DFT results

AlH3(N(CH3)3) adsorbed on Al-terminated θ-CuAl2(001) precovered with 21.9 Cu per nm², slab area 1.46 × 10⁻¹⁴ cm² per cell by rev-vdW-DF2 (remark: the surface itself rearranges; the layer rearranges into a lower form than its reference; an adsorbed state may be short-lived; it may split as it lands; the layer has a lower arrangement that the search missed; the layer is metastable) → d$_{min}$(Al–Cu), adsorbate Al to surface Cu 2.46 angstrom, d$_{min}$(H–Cu), adsorbate H to surface Cu 1.62 angstrom, Al–N bond length in the adsorbate 2.08 angstrom, C–N bond length in the adsorbate 1.49 angstrom, r$_{max}$(Al–H), adsorbate-internal bonds 1.93 angstrom
Al(NEt2)3 adsorbed on bare Cu(111), adsorbed without dissociation, 0.67/nm² by rev-vdW-DF2 → d$_{min}$(Al_ads-Cu_surf) 2.62 angstrom